[r²SCAN+rVV10] 6-atom cluster of aluminum on an α-cristobalite SiO2(101) slab terminated with 4.9 single silanols nm⁻², lowest heaped or upright form (remark: may include a change of the surface itself): shortest Al-Al distance in the cluster = 2.50 angstrom, distance to the nearest surface O atom = 1.98 angstrom, net Hirshfeld spin moment of the cluster = 0.0 μ_B, E_adh, frozen free-cluster reference (positive = bound) = 1.70 eV
[r²SCAN+rVV10] Al_3 on clean Ge(100)-p(2×2) with buckled dimers, lowest heaped or upright form: shortest Al-Al distance in the cluster = 2.64 angstrom, distance to the nearest surface Ge atom = 2.51 angstrom, sum of the Bader charges of the cluster atoms = 2.01 e, net Hirshfeld spin moment of the cluster = 0.4 μ_B, E_adh, frozen free-cluster reference (positive = bound) = 4.91 eV
[PBEsol] a 6-atom Al cluster on Ti(0001), lowest flat-lying form (remark: the program warned about an electronic state; the slab's magnetism may be an artefact): shortest Al-Al distance in the cluster = 2.68 angstrom, distance to the nearest surface Ti atom = 2.70 angstrom, net Hirshfeld spin moment of the cluster = 0.0 μ_B, E_adh, frozen free-cluster reference (positive = bound) = 13.59 eV
[r²SCAN+rVV10] Ag(111)-supported Al4 cluster, lowest flat-lying form: shortest Al-Al distance in the cluster = 2.67 angstrom, distance to the nearest surface Ag atom = 2.62 angstrom, sum of the Bader charges of the cluster atoms = 1.94 e, net Hirshfeld spin moment of the cluster = 0.0 μ_B, E_adh, frozen free-cluster reference (positive = bound) = 6.68 eV
[r²SCAN+rVV10] clean TiN(100) surface with an adsorbed Al_5 cluster, lowest heaped or upright form: shortest Al-Al distance in the cluster = 2.65 angstrom, distance to the nearest surface N atom = 1.95 angstrom, sum of the Bader charges of the cluster atoms = 1.57 e, net Hirshfeld spin moment of the cluster = 0.0 μ_B, E_adh, frozen free-cluster reference (positive = bound) = 7.91 eV
[PBEsol] Al 2-atom cluster on the bare (001) face of tetragonal W2N (β-Mo2N-type), lowest flat-lying form (remark: the surface is metastable, as it has a lower form): shortest Al-Al distance in the cluster = 2.89 angstrom, distance to the nearest surface N atom = 1.95 angstrom, sum of the Bader charges of the cluster atoms = 1.41 e, net Hirshfeld spin moment of the cluster = 0.0 μ_B, E_adh, frozen free-cluster reference (positive = bound) = 7.05 eV
[r²SCAN+rVV10] Al_5 cluster on hydroxylated α-Al2O3(0001) with 15.3 bridging OH groups per nm², lowest flat-lying form (remark: may include a change of the surface itself): shortest Al-Al distance in the cluster = 2.67 angstrom, distance to the nearest surface O atom = 2.08 angstrom, sum of the Bader charges of the cluster atoms = 0.68 e, net Hirshfeld spin moment of the cluster = 0.7 μ_B, E_adh, frozen free-cluster reference (positive = bound) = 2.26 eV
[r²SCAN+rVV10] Al_2 cluster on monolayer WS2, lowest flat-lying form: shortest Al-Al distance in the cluster = 2.73 angstrom, distance to the nearest surface S atom = 2.42 angstrom, sum of the Bader charges of the cluster atoms = 0.90 e, net Hirshfeld spin moment of the cluster = 1.1 μ_B, E_adh, frozen free-cluster reference (positive = bound) = 1.30 eV
[r²SCAN+rVV10] a 5-atom Al cluster on graphene, lowest heaped or upright form: shortest Al-Al distance in the cluster = 2.40 angstrom, distance to the nearest surface C atom = 2.24 angstrom, sum of the Bader charges of the cluster atoms = 0.75 e, net Hirshfeld spin moment of the cluster = 0.1 μ_B, E_adh, frozen free-cluster reference (positive = bound) = 0.80 eV
[r²SCAN+rVV10] Al_6/(2×2)-O/Ru(0001) (θ_O = 0.25 ML, O at hcp sites), lowest heaped or upright form (remark: the slab's magnetism may be an artefact): shortest Al-Al distance in the cluster = 2.59 angstrom, distance to the nearest surface O atom = 1.79 angstrom, sum of the Bader charges of the cluster atoms = 5.94 e, net Hirshfeld spin moment of the cluster = 0.6 μ_B, E_adh, frozen free-cluster reference (positive = bound) = 14.24 eV
[PBEsol] Al cluster with 3 atoms on θ-TaN(0001), the next N sites being fully occupied by NH, lowest flat-lying form (remark: an idealized termination): shortest Al-Al distance in the cluster = 2.85 angstrom, distance to the nearest surface N atom = 1.92 angstrom, sum of the Bader charges of the cluster atoms = 4.19 e, net Hirshfeld spin moment of the cluster = 0.0 μ_B, E_adh, frozen free-cluster reference (positive = bound) = 6.29 eV
[RPBE] Co(0001)-supported Al3 cluster, lowest flat-lying form: shortest Al-Al distance in the cluster = 2.74 angstrom, distance to the nearest surface Co atom = 2.41 angstrom, sum of the Bader charges of the cluster atoms = 2.20 e, net Hirshfeld spin moment of the cluster = 0.3 μ_B, E_adh, frozen free-cluster reference (positive = bound) = 6.74 eV